First-principles data

Task: estimate the PBEsol+DMFT result for the TaNiGa (11-20) surface (P-6m2) (4.1 Å film).
Answer: largest lasting moment of a d shell in the paramagnet 0.091 μB, largest instantaneous moment of a d shell 1.051 μB and mass enhancement of the quasiparticles 1.128

Q: What does PBEsol+DMFT give for Ru<sub>Fe</sub> in TaFe<sub>4</sub>Rh (F-43m) (1 in 16)?
A: The largest lasting moment of a d shell in the paramagnet is 1.196 μB and the largest instantaneous moment of a d shell is 2.081 μB.

Task: estimate the PBEsol+DMFT result for Ge substituting for Si in TbFe2Si2 (I4/mmm) (1 in 10) (remark: not the ground state).
Answer: largest lasting moment of a d shell in the paramagnet 0.404 μB and largest instantaneous moment of a d shell 1.732 μB

Task: estimate the PBEsol+DMFT result for the TaMn<sub>2</sub>Si (110) surface (Fm-3m) (8.2 Å film).
Answer: largest lasting moment of a d shell in the paramagnet 1.372 μB, largest instantaneous moment of a d shell 2.334 μB and mass enhancement of the quasiparticles 2.309

Q: What does PBEsol+DMFT give for Co<sub>2</sub>FeAl (I4/mmm)?
A: The largest lasting moment of a d shell in the paramagnet is 2.548 μB and the largest instantaneous moment of a d shell is 2.764 μB.

Task: estimate the PBEsol+DMFT result for trigonal BaO₈RuV₂ (P3̄m1).
Answer: largest lasting moment of a d shell in the paramagnet 1.610 μB and largest instantaneous moment of a d shell 2.015 μB

Q: What does PBEsol+DMFT give for a neutral Zn vacancy in Pt2NiZn (P4/mmm) (32-atom cell)?
A: The largest lasting moment of a d shell in the paramagnet is 0.363 μB and the largest instantaneous moment of a d shell is 1.056 μB.

Task: estimate the PBEsol+DMFT result for the Fe<sub>2</sub>Sb<sub>3</sub> (10-11) surface (R-3c) (10.4 Å film).
Answer: largest lasting moment of a d shell in the paramagnet 1.909 μB, largest instantaneous moment of a d shell 2.342 μB and mass enhancement of the quasiparticles 2.740